DFT results

SevenNet-0 (machine-learned potential) run on rhombohedral WScN3 (space group R3c) (remark: doubtful: the cell is unstable against strain in DFT) finished: elastic constant C11 = 217.2 GPa, elastic constant C12 = 144.3 GPa, elastic constant C13 = 97.57 GPa, elastic constant C33 = 206.5 GPa, elastic constant C44 = 12.22 GPa
DFT-HSE06 run on Zr6C2B (space group P-31m), on the lattice of Zr6C2N finished: calculated band gap = 0.0 eV